Computed values

When Ir replacing Si in β-silicon carbide (3C, q = 0, S = 1/2, approx. Cs point group) is calculated with DD-PBE0 on HSE06 geometries (remark: probably depends on the cell's size), the total spin population on the C atoms is 0.36 electrons, the total spin population on the Ir atoms is 0.21 electrons and the total spin population on the Si atoms is 0.43 electrons.